Co0.233Rh0.767Ga [Pm-3m], random solid solution
functional: DFT (r2SCAN)
cell volume per atom: 13.2 Å³ per atom